Computed values

We ran PBEsol on HSE06 geometries on Pd_Zr in monoclinic ZrO2 (space group P2_1/c, #14) (charge +2, spin 1, about C1 symmetry, nucleus: O with 3 Zr at 2.03 to 2.22 Å, 2.72 Å from the atom with the most spin) (remark: a lower, rearranged state exists) and found that its isotropic ¹⁷O hyperfine coupling a is -3.39 MHz, its axial ¹⁷O hyperfine coupling b (A∥ = a + 2b) is -6.85 MHz, its quadrupole coupling eQVzz/h of ¹⁷O is -1.64 MHz and its net spin on the atom (in its Voronoi cell) is 0.095 electrons.
When an ordered monolayer of the alcohol C4H10O (R-OH → RO* + ½ H2, R = butyl) on bare Ag(111) (3.97 molecules per nm², 2 per cell) is calculated with r2SCAN+rVV10 on rev-vdW-DF2 geometries (remark: not checked against measurements), the reaction energy per molecule (from the uncoated surface and the gas, negative if favourable) is -0.18 eV and the work function of the uncoated surface is 4.53 eV.
When a Si dangling bond with C, C, N back bonds plus an extra Br, near the interface of nitrided SiO2 and 4H-SiC(11-20) (site 0.7 Å into 4H-SiC from slab interface 2) is calculated with r2SCAN (remark: one site in one model; the site was built around H, so may be tight; a lower structure may be missing; not checked against measurements), the passivation reaction energy (negative if exothermic) exchanging atoms with Br2 molecules (Fermi level at mid-gap of 4H-SiC) is -1.76 eV and the passivation reaction energy (negative if exothermic) from HBr, releasing 1/2 H2 (Fermi level at mid-gap of 4H-SiC) is -1.23 eV.
When an O vacancy holding one H in amorphous In-Si-Zn oxide (In:Si:Zn = 3:1:2) (12 sampled sites that can trap electrons, Fermi level at the conduction band minimum) is calculated with HSE06 (remark: a learned potential made the glass; not checked against measurements), the share of sites whose stable charge is +1 is 100 %.